DFT results

| Formula | Space group | Theory | Result | experiment |
|---|---|---|---|---|
| perovskite DyO3V | - | r2SCAN+U | density 7.77 g/cm³; energy above competing phases -59 meV/atom | - |
| cubic Ba2MnO6Tc | Fm-3m | r2SCAN+U | density 6.41 g/cm³; energy above competing phases 26 meV/atom; states at Fermi level 0.37 per eV per atom | - |
| rhombohedral B2KO6Ta | R-3 | r2SCAN | density 4.47 g/cm³; cohesive energy 6.59 eV/atom | - |
| trigonal F6Li2Nb | P-31m | r2SCAN | density 3.79 g/cm³; energy above competing phases 2 meV/atom; cohesive energy 4.91 eV/atom | - |
| tetragonal BaCoMnS4 | I-4 | r2SCAN | density 4.04 g/cm³; energy above competing phases 98 meV/atom; cohesive energy 4.25 eV/atom | - |
| trippkeite (copper(II) metaarsenite) | - | r2SCAN | density 4.41 g/cm³; energy above competing phases -6 meV/atom; cohesive energy 4.13 eV/atom | density 4.49 g/cm³ (trippkeite, single crystal) |
| MnPdGa4 | I4/mmm | r2SCAN | density 7.17 g/cm³; energy above competing phases 89 meV/atom; cohesive energy 3.35 eV/atom; states at Fermi level 0.23 per eV per atom | - |
| BaTiS3 | Cmc21 | r2SCAN | density 4.00 g/cm³; energy above competing phases -11 meV/atom; cohesive energy 5.05 eV/atom | - |
| tetragonal Li4S4Ti | I-42m | r2SCAN | density 1.83 g/cm³; energy above competing phases 35 meV/atom; cohesive energy 4.04 eV/atom | - |
| Na4CdP2 | R-3m | r2SCAN | density 2.40 g/cm³; energy above competing phases 1 meV/atom; cohesive energy 2.20 eV/atom | - |
| monoclinic niobium pentabromide (NbBr5) | C2/m | r2SCAN+rVV10 | density 4.45 g/cm³; energy above competing phases -105 meV/atom; cohesive energy 3.37 eV/atom | NbBr5 (phase not stated): density 4.36 g/cm³ |
| orthorhombic aluminum fluoride (AlF3) | Cmmm | r2SCAN | density 2.81 g/cm³; energy above competing phases 50 meV/atom; cohesive energy 5.38 eV/atom | AlF3 (R-3c): cohesive energy 2067.5 kJ/mol (298.15 K, enthalpy of atomisation at 298 K); AlF3 (trigonal, R-3c): density 3.1 g/cm³ |